Simulation summary

Within DFT-r2SCAN, Rh4NiCu in P3m1 (-2.4% uniaxial strain along [0001]) is found to have a density of electronic states g(E) within roughly 0.2 eV on either side of the Fermi level of 1.114 states/eV per atom, a spin polarisation near the Fermi level of -11.70 % and a maximum spin magnetic moment on a single atom of 1.022 μB. CeCu2BiO2Se2 in P4mm was studied in DFT-HSE06 (remark: doubtful), where its theoretical E_g equals 0.91 eV.